Calculated properties

With r2SCAN+rVV10 with HSE06 band edges, we obtain for LuN(100) [Fm-3m]/AlGaN2(100) [Pmc21] [wurtzite (11-20)] a VBO (LuN relative to AlGaN2) of 1.79 eV and a CBO (LuN relative to AlGaN2) of -1.54 eV.